Calculated properties

| Formula | Case | Theory | Remark | per-cell infrared absorption intensity for light polarized normal to the surface [km/mol] |
|---|---|---|---|---|
| α-cristobalite SiO$_2$(101) surface with 4.9 single silanol groups per nm² | band of the scissor of OH2 bonded to Y (one mode per cell) at the reacting site after the step Y-O-H* + HfCl4 → Y-O-HfCl3* + HCl (earlier: YCp3 binds at O-H and loses Cp as CpH, then H2O replaces the grafted group's Cp with OH, releasing CpH (twice)), supercell cross-section 1.6 nm² | r²SCAN+rVV10 | not checked against measurements; one OH had gained or lost an atom beforehand, which the equation doesn't show; the product may have lower forms | 21 |
| otherwise H-covered Si(110) | band of the antisymmetric Ge-H stretch of GeH3 bonded to Ge (2 modes per cell) at the reacting site after the step GeH4(g) → GeH3* + H* (at two bonded surface atoms (bare Ge and bare Ge)), 1.3 nm² cell | rev-vdW-DF2 | not checked against measurements; the product may have lower forms | 0.2 |